r²SCAN+U gives Mg2Ni3O8 (C2/m) a density of 4.68 g/cm³ and an energy above competing phases of 74 meV/atom.
r2SCAN predicts that Co5Al8 (I-43m) has a density of 5.19 g/cm³, an energy above competing phases of 179 meV/atom, a cohesive energy of 4.32 eV/atom and a states at Fermi level of 0.29 per eV per atom.